First-principles data

GGA-PBEsol predicts that scandium indium nitride (ScInN2) [#166] has a Debye characteristic temperature from elastic data of 621.8 K.

GGA-PBE gives ruthenium cobalt silicide (RuCoSi2) [#123] (using the RuCoAl2 cell parameters) a Debye characteristic temperature from elastic data of 376.3 K.

r²SCAN gives Al3Ag [P4/mmm] a Debye characteristic temperature from elastic data of 411.4 K.

GGA-PBEsol predicts that NbRuRhAl intermetallic [#99] has a Debye characteristic temperature from elastic data of 432.9 K.

GGA-PBEsol predicts that hexagonal La2O2S [P-3m1] has a Debye characteristic temperature from elastic data of 372.7 K.

r²SCAN gives TiHfCN [#123] a Debye characteristic temperature from elastic data of 679.8 K.

GGA-PBEsol gives HfS2 (hafnium disulfide) [#14] a Debye characteristic temperature from elastic data of 311.7 K.

r²SCAN gives TiMoN [P3m1] a Debye characteristic temperature from elastic data of 614.0 K.

GGA-PBEsol predicts that α-zirconium [#194] has a Debye characteristic temperature from elastic data of 257.0 K. Measurements on it find a Debye temperature of 291 K (calorimetric, low-temperature limit).

PBE+D3 predicts that In2BP3 [I-4m2] has a Debye characteristic temperature from elastic data of 357.9 K.

GGA-PBEsol gives VFe2Cd intermetallic [#225] (remark: doubtful) a Debye characteristic temperature from elastic data of 346.6 K.

GGA-PBEsol predicts that rock-salt yttrium monoselenide [#225] has a Debye characteristic temperature from elastic data of 280.1 K.

GGA-PBEsol gives AuAgIn intermetallic [#216] a Debye characteristic temperature from elastic data of 48.34 K.

GGA-PBEsol gives HfCo2Si2 [I4/mmm] a Debye characteristic temperature from elastic data of 502.2 K.

r²SCAN predicts that NbMo2 [P-3m1] has a Debye characteristic temperature from elastic data of 417.6 K.

GGA-PBEsol predicts that NbTa intermetallic [#221] has a Debye characteristic temperature from elastic data of 258.0 K. Experimentally, Nb0.5Ta0.5 (alloy, Im-3m) has a Debye temperature of 261 K.

GGA-PBEsol gives tantalum hafnium carbide (TaHfC2) [#123] (using the TaNbC2 cell parameters) a Debye characteristic temperature from elastic data of 614.7 K.

GGA-PBEsol gives Na2ClF [P4/mmm] a Debye characteristic temperature from elastic data of 363.1 K.

GGA-PBEsol predicts that InAlPAs [P3m1] has a Debye characteristic temperature from elastic data of 325.7 K.

GGA-PBEsol gives In2BAsSb2 [I-4m2] a Debye characteristic temperature from elastic data of 234.7 K.

GGA-PBEsol predicts that hcp Ag [P63/mmc] has a Debye characteristic temperature from elastic data of 238.4 K. Measurements on Ag (phase not stated) find a Debye temperature of 225 K (bulk value, not surface).

GGA-PBE gives AlPb3 [Pm-3m] (remark: doubtful) a Debye characteristic temperature from elastic data of 102.2 K.

GGA-PBEsol predicts that Ti2PtAl intermetallic [#156] has a Debye characteristic temperature from elastic data of 364.3 K.

PET-OMAD-S (machine-learned potential) predicts that zinc cadmium oxide (Zn3CdO4) [#221] has a Debye characteristic temperature from elastic data of 450.3 K.